DFT results

According to DFT (PBE), HfZr2TaO8 [Amm2] has an energy of formation of -3.1 eV per atom.
According to r2SCAN meta-GGA, VWO5 [I4mm] has an energy of formation of -2.2 eV per atom.
At the PBE+U level, Mn6O5F7 [C2] shows an energy of formation of -2.4 eV per atom.
At the r2SCAN meta-GGA level, BaGa2 [P4/nmm] shows an energy of formation of -0.5 eV per atom.
According to revTPSS, Ag3In4 [I4/mmm] (remark: doubtful: it includes the strain energy of another functional's geometry) has an energy of formation of 0.0 eV per atom.
According to PET-MAD-S 1.6 (machine-learned potential), InGaSSe [P-3m1] (remark: doubtful: it includes the strain energy of another functional's geometry) has an energy of formation of -0.7 eV per atom.
According to DFT (PBEsol), CaGe2 [P6/mmm] has an energy of formation of -0.4 eV per atom.
At the rSCAN level, Bi2PbSnO6 [R-3] shows an energy of formation of -1.4 eV per atom.
At the DFT (PBEsol) level, defect chalcopyrite CdGa2Se4 [I-4] shows an energy of formation of -0.6 eV per atom.
At the DFT (PBEsol) level, Ba3SnTi2O9 [Amm2] shows an energy of formation of -3.0 eV per atom.
According to PET-MAD-S 1.6 (machine-learned potential), CsSnI2Br perovskite [P4/mmm] has an energy of formation of -1.3 eV per atom.
According to DFT (PBEsol), VO2 [Pnma] has an energy of formation of -2.4 eV per atom. Measurements on VO2 (P21/c) find a formation enthalpy of -713 kJ/mol, or -2.46 eV/atom (298 K).